Mn6TaO12 [R-3] by r2SCAN+U -> DOS at the Fermi level (SOC included) 0.19 per eV per atom
TaNbFe [I4mm] by DFT (r2SCAN) -> free-carrier plasma energy without interband screening 4.75 eV, minimum unscreened ħω_p over polarizations 4.17 eV, position of the lowest plasmon resonance 20.52 eV, quasi-static Q_LSPR (−ε1/ε2) at 633 nm 0.09, opaque-surface solar absorptance α_sol 37 %, fraction of daylight transmitted by a 10-nm-thick film 16 %
YCu2Au4Al [R-3m] by DFT (r2SCAN) -> elastic constant C11 194 GPa, elastic constant C12 98.2 GPa, elastic constant C13 96.1 GPa, elastic constant C33 110 GPa, elastic constant C44 22.3 GPa, elastic constant C14 -20.1 GPa
Pd2Pt5Ga [Pbam] by DFT (r2SCAN) -> abs(CQ) for Ga 11.0 MHz, highest ν_NQR(Ga) 5.83 MHz
NaYBr4 [P2/m] by hybrid DFT (HSE06) -> calculated direct gap Eg^dir 4.40 eV, calculated Eg^SOC 4.27 eV, calculated smallest same-k valence-to-conduction gap with SOC 4.27 eV
Ti3Ir2Zn2 [Cmmm] by DFT (r2SCAN) -> net magnetization 0.00 μB per atom
HfTi3Pd12 [P4/mmm] by DFT (r2SCAN) -> mean Hf Bader volume 12.2 Å^3, mean Ti Bader volume 9.7 Å^3, mean Pd Bader volume 16.6 Å^3
Ba8PdAu2N [Cmmm] by DFT (r2SCAN) -> closest Ba–N contact distance 2.79 angstrom, closest Ba–Pd contact distance 3.17 angstrom, closest Ba–Au contact distance 3.26 angstrom
Rb2Sm2PaTe6 [C2/m] by r2SCAN+rVV10 -> mean Rb Bader volume 30.6 Å^3, mean Sm Bader volume 20.1 Å^3, mean Pa Bader volume 23.3 Å^3, mean Te Bader volume 50.9 Å^3
K4BiH [Cmcm] by r2SCAN+rVV10 -> mean K Bader volume 26.0 Å^3, mean Bi Bader volume 84.5 Å^3, mean H Bader volume 18.3 Å^3
SrRh4Ge6 [I-42m] by DFT (r2SCAN) -> interband part of Im ε(ω) at a photon energy of 3 eV 19, interband part of Im ε(ω) at a photon energy of 5 eV 9.2
NdCu3Ru4O12 [Im-3] by r2SCAN+U -> ΔEf -1.44 eV per atom